Computed values

Compound & Symmetry & Functional & Remark & Density [g/cm³] \\
\hline
AgF₆Ni₃O₂ & P-3m1 & r2SCAN+U & elastically unstable & 4.77 \\
F₁₆Ga₂Sr₅ & Ccce & r2SCAN & - & 4.33 \\
SiTe₃Ti & R-3 & r2SCAN+rVV10 & - & 5.32 \\
As₂CrNi & Pnnm & r2SCAN & - & 6.98 \\
Fe₅Pt₃ & C2/m & r2SCAN & - & 13.2 \\
Fe₃O₁₆P₄ & P2₁/c & r2SCAN+U & - & 3.21 \\
La₄O₉Sr₃ & R3 & r2SCAN & - & 5.37 \\
Rh₃S₄V & P-43m & r2SCAN & - & 4.97 \\
Pt2RhGe & Fmmm & r2SCAN & - & 15.9 \\
C₆H₆O₆U & Pnnm & r2SCAN+rVV10 & - & 3.23 \\
Cr₂O₈Zr & P-3m1 & r2SCAN+rVV10 & - & 3.57 \\
SbSeF & P3m1 & r2SCAN+rVV10 & - & 5.75 \\